Simulation summary

Formula; Symmetry; Case; Functional; Remark; Result; measured
Fr₂Se; Fm3̄m; -; GAM; -; formation energy from the elements -0.82 eV per atom; -
Fe₂Ni₇; P6̄2m; v_Fe⁰, periodic cell with 27 atoms; r2SCAN; -; "density of states within about 0.4 eV of the Fermi energy 0.925 states/eV per atom; spin polarization near EF -67.85 %; net spin magnetization integrated over the cell 28.88 μ_B; maximum site-projected spin moment 3.240 μ_B"; -
BaGeAs; -; (11-20) film, about 9 Å thick; LDA+SOC; -; density of states within about 0.2 eV of the Fermi energy 0.365 states/eV per atom; -
LaSc₂Ga₄; Immm; (100) face, thickness t = 8.1 Å; HSE06; -; density of states within about 0.2 eV of the Fermi energy 0.637 states/eV per atom; -
Ba₂GeBi₅; I4mm; v_Bi⁰ (5-fold site), periodic cell with 32 atoms; r2SCAN; -; "mean outward relaxation of the nearest neighbours around the defect 0.213 Å; max. displacement of host atoms 0.652 Å"; -
Co2AlSi2; P-3m1; Na substituting for Si, 25% Na; rSCAN; -; density of states within about 0.4 eV of the Fermi energy 0.606 states/eV per atom; -
CoAs₂O₆; P3̄1m; (101̄1) face, thickness t = 12.1 Å; HSE06; not the ground state; E_vac − E_CBM 4.58 eV; -
Mg3Hf2; R-3m; -; PET-MAD-S 1.6 (machine-learned potential); -; compression modulus 54 GPa; -
PbO₂; I4/m; (100) face, thickness t = 11.2 Å; r2SCAN; -; ionization potential (IP) 7.49 eV; -
ZrPd₁₄Au; P4/mmm; -; TM; -; density of states within about 0.4 eV of the Fermi energy 1.215 states/eV per atom; -
SrAu₂SnS₄; I222; (010) face, thickness t = 11.4 Å; HSE06; -; computed E_gap 2.23 eV; -
Fr₂ZnF₄; I4/mmm; Cl_F (next to 1 Zn), 1/20 substitution; PBEsol; -; substitution energy E_sub 1.98 eV; -
K₂UO₄; I4/mmm; (001) face, thickness t = 13.2 Å; r2SCAN; -; E_vac − E_CBM 1.93 eV; -
HfAuIn; P6̄m2; (112̄0) face, thickness t = 4.7 Å; HSE06; doubtful: it includes the strain energy of another functional's geometry; surface formation energy 1.16 J m⁻²; -
Ti2Ta3Ge3; P63/mcm; neutral Ti-on-Ta antisite, 32-atom cell, from the pure elements; LAK; doubtful: it includes the strain energy of another functional's geometry; E_f -0.76 eV; -
GaPbIO₆; P312; -; r2SCAN+rVV10; -; formation energy from the elements -1.18 eV per atom; -
La₂Zn₅Al₃; P4̄m2; Cᵢ⁰, relative to the pure elements, supercell of 30 atoms; BLYP; doubtful: it includes the strain energy of another functional's geometry; E_f 1.30 eV; -
Au₂SiO₃; Cc; -; LDA; doubtful: it relaxed to a cell whose proportions differ from the given one's by over 8%; V/N 13.3 Å³ per atom; -
MnRuFeAl; R3m; Mn_Al⁰, periodic cell with 32 atoms; HSE06; -; "density of states within about 0.4 eV of the Fermi energy 0.348 states/eV per atom; spin polarization near EF -16.71 %; net spin magnetization integrated over the cell 22.81 μ_B; maximum site-projected spin moment 3.924 μ_B"; -
ordered Al₀.₅Ga₀.₅NbO₄; P1̄; -; PBEsol; doubtful; mh* (harmonic average over directions) 2.125 m_0; -
ordered In₀.₆Ga₀.₄As₀.₈Sb₀.₂; R3m; (112̄0) face, thickness t = 6.4 Å; PBEsol; -; E_vac − E_CBM 4.61 eV; -
BaSnO₃; R3̄; -; rMS-RPBEl; -; computed minimum direct band gap 3.738 eV; BaSnO3 (Pm-3m): smallest direct gap 3.5 eV (single crystal, onset of direct absorption, approximate, ellipsometry)
CaSnO₃; -; (110) slab, thickness ≈ 12 Å, indices referred to the ordered cell; HSE06; -; computed minimum direct band gap 3.106 eV; -
ordered MnCo₄Al₂.₅In₀.₅; P2/m; -; PBEsol; -; "density of states within about 0.4 eV of the Fermi energy 0.631 states/eV per atom; spin polarization near EF 38.89 %; maximum site-projected spin moment 2.821 μ_B; enthalpy of mixing ΔH_mix from the R3̄m end members MnCo₄In₃ and MnCo₄Al₃ 29.64 meV per atom"; -